Computed values

Ru2NiAl2 [I4mm], neutral Ni-on-Al antisite (14-fold site), 25-atom cell; DFT-HSE06; N(E) within ~0.4 eV of E_F 0.680 states/eV per atom
Ta3B4 [Immm, no. 71], strontium-on-tantalum substitution (7-fold site), 1 out of 15; DFT-PBEsol; N(E) within ~0.4 eV of E_F 0.233 states/eV per atom
Sn2Co2Cu [Pmma, no. 51], aluminum-on-tin substitution (6-fold site), Al doping level: 25%; TM; N(E) within ~0.4 eV of E_F 0.681 states/eV per atom; spin polarisation of the electronic states near the Fermi level -10.61 %; cell spin magnetic moment 1.521 μB; maximum local spin moment 0.558 μB
Sn2Ir2Ba [I4/mmm, no. 139], neutral barium vacancy defect, 25-site supercell; DFT-PBEsol; N(E) within ~0.4 eV of E_F 0.379 states/eV per atom
Cu3NiLa3 [C2/m, no. 12]; DFT-r2SCAN; N(E) within ~0.4 eV of E_F 0.724 states/eV per atom
A15 Nb3Pt [Pm-3n], Hf substituting for Nb, 1 in 24; DFT-HSE06; N(E) within ~0.4 eV of E_F 0.807 states/eV per atom
Rh6LaGe4 [P-6m2, no. 187], neutral interstitial nitrogen, 33-site supercell; DFT-PBEsol; N(E) within ~0.4 eV of E_F 0.424 states/eV per atom
CrFe2GaC [P4/mmm], neutral C vacancy, 30-atom cell; BEEF-vdW; N(E) within ~0.4 eV of E_F 0.895 states/eV per atom; spin polarisation of the electronic states near the Fermi level -31.26 %; cell spin magnetic moment 32.63 μB; maximum local spin moment 2.201 μB